DFT results

hexagonal ZrBe₂ [P6/mmm] was studied in HISS, where its density of states within about 0.2 eV of the Fermi level equals 0.437 states/eV per atom and its mean Fermi velocity equals 6.123 10⁵ m/s. Zr2NiAl8 [P4/mmm] was studied in DFT-PBEsol, where its density of states within about 0.4 eV of the Fermi level equals 0.381 states/eV per atom. Within HSE12s, a thin (100)-oriented layer of VCaO₃ (t ≈ 8 Å, outermost O atoms replaced with S) is found to have a calculated band gap of 0.00 eV. Within r2SCAN+D3(BJ), neutral Brᵢ in triclinic ZrSe₂Br₂ [P-1] (30-atom host supercell) is found to have a net spin moment of the cell of 1 μB and a largest spin moment on one atom of 0.270 μB. Within DFT-HSE06, Hg_In (site 2 of 2) in rhombohedral In₂Zn₃Se₆ [R3] (1 in every 6 substituted) is found to have a calculated widest gap near the Fermi level of 1.708 eV and a calculated gap between filled and empty levels of 0.000 eV. BaGe7As10P2 [P-1] was studied in SevenNet-l3i5 (machine-learned potential), where its volume equals 25.0 Å³ per atom. trigonal AlIn₅N₄P₂ [P3m1] was studied in PET-OMAD-S (machine-learned potential), where its formation energy equals -0.08 eV per atom. monoclinic Bi₄CuNi₂ [P2₁/m] was studied in DFT-HSE06, where its density of states within about 0.4 eV of the Fermi level equals 0.291 states/eV per atom. a (100)-oriented tetragonal TaFr₂OCl₅ surface [I4mm] (10.6 Å thick layer) was studied in SOGGA, where its ionization potential equals 6.49 eV. Within PET-OMAD-S (machine-learned potential), orthorhombic ScMg₁₁B₄N₁₂ [Cmmm] (middle pair) is found to have an interaction energy of the pair (negative for attraction) of 0.536 eV. Within HSE03, rhombohedral AgNCO [R-3] is found to have a calculated widest gap near the Fermi level of 3.984 eV and a calculated gap between filled and empty levels of 3.984 eV. a (110)-oriented cubic In₂RhIr surface [Fm-3m] (11.3 Å thick layer) was studied in PBEsol+DMFT, where its largest lasting moment of a d shell in the paramagnet equals 0.078 μB, its largest instantaneous moment of a d shell equals 1.163 μB and its mass enhancement of the quasiparticles equals 1.067. The (100) surface of CaAl2Se4 [I422] (11.2 Å film) was studied in HISS (remark: doubtful: it includes the strain energy of another functional's geometry), where its surface energy equals 0.17 J/m². B_N (next to 2 Hf and 4 Y) in tetragonal HfY₄N₅ [I4/m] (1 in every 15 substituted) was studied in DFT-r2SCAN, where its lattice constant a equals 7.644 Å, its lattice constant c equals 4.851 Å, its mean distance from the doped site to its 6 nearest neighbours equals 2.428 Å and its change in volume per atom equals 2.084 %. Neutral v_Te in orthorhombic AlCuSeTe [I2₁2₁2₁] (supercell size: 32 atoms, reference: pure elements) was studied in DFT-HSE06 (remark: doubtful: it includes the strain energy of another functional's geometry), where its formation energy equals 2.97 eV. Within optPBE-vdW, P_Te in trigonal RuSc₆Te₂ [P31m] (1 in every 6 substituted) (remark: doubtful: it includes the strain energy of another functional's geometry) is found to have a substitution energy of -0.49 eV. a (11-20)-oriented hexagonal VInSe₂ surface [P-6m2] (6.6 Å thick layer) was studied in DFT-r2SCAN, where its work function equals 4.70 eV. Within DFT-HSE06, tetragonal Mg₅S₄Se [I4/mmm] is found to have a lattice constant a of 3.716 Å, a lattice constant c of 26.23 Å, a density of 3.014 g/cm³, a mean distance to the nearest neighbour of 2.581 Å and a shortest distance between two atoms of 2.557 Å. Pd4Se7S [P3m1] was studied in r2SCAN+D3(BJ), where its density equals 7.199 g/cm³, its mean distance to the nearest neighbour equals 2.478 Å, its lattice constant a equals 7.448 Å, its lattice constant c equals 4.853 Å, its mean distance from Se to its 3 nearest neighbours equals 2.520 Å and its mean distance from S to its 3 nearest neighbours equals 2.413 Å. Within DFT-PBEsol, rhombohedral TbKS₂ [R-3m] is found to have a largest spin moment on one atom of 5.865 μB. Y3Ni8Ag [Cm] was studied in BEEF-vdW, where its density of states within about 0.4 eV of the Fermi level equals 0.845 states/eV per atom. Within PBEsol+DMFT, Nb_Ti in L12 Co₃Ti (1 in every 8 substituted) is found to have a largest lasting moment of a d shell in the paramagnet of 0.373 μB and a largest instantaneous moment of a d shell of 1.738 μB. Within PET-MAD-S 1.6 (machine-learned potential), rhombohedral Rh₃Mg₂Ge₂ [R-3m] is found to have a shear modulus (Hill average) of 45.08 GPa, a Young's modulus (Hill average) of 120.4 GPa, an elastic constant C11 of 224.2 GPa, an elastic constant C12 of 130.7 GPa, an elastic constant C13 of 68.74 GPa and an elastic constant C33 of 155.8 GPa. Co substituting for Fe in rhombohedral BiFeO3 [R3c] (1 in 6) was studied in DFT-r2SCAN, where its substitution energy equals 1.51 eV.